DFT results

Q: What does harmonic transition-state theory on RPBE//rev-vdW-DF2 give for TiBr4* dissociation into TiBr3* and Br* on the Si-terminated C49-TiSi2(021) surface (a < c < b) (remark: the surface itself rearranges; DFT didn't follow the whole path)?
A: The log10 of the site-normalized backward rate constant in s⁻¹ at unit coverages, 300 °C is 6.1.

Task: estimate the rev-vdW-DF2 result for the reaction Ta(N(CH3)2)2* → Ta(N(CH3)2)* + N(CH3)2* on N-terminated ε-TaN(10-11).
Answer: r(Ta···N) of the scissile bond in the transition structure 3.38 Å, magnitude of the TS imaginary frequency with the slab atoms held fixed 44 cm-1, transition-state net Bader charge of the adsorbate -0.46 e and ZPE(TS) − ZPE(reactant state) -0.01 eV

Task: estimate the RPBE//r2SCAN+rVV10 result for the etch step (*Si)SiBr3 → *SiBr + SiBr2(g) (SiBr2 leaving; once the site has reacted with 2 HBr) on dimerized Si(100)-(2×1) with one terminal Si-H bond per dimer atom (1.18 nm² cell) (remark: r2SCAN+rVV10 missed its lab check on barriers; may include the relief of strain in an etched pit; the saddle may be that of another motion).
Answer: reverse activation energy relative to the adsorbed products 0.46 eV

Task: estimate the HSE06 on r2SCAN geometries result for a Zn atom (bonded to 4 O at 1.96 to 2.07 Å) in amorphous In-Ga-Zn oxide (In:Ga:Zn = 5:1:3) (defect-free, quenched sample 3) (remark: such values missed their lab check; a learned potential made the glass).
Answer: C_Q (e²qQ/h) of ⁶⁷Zn 11.8 MHz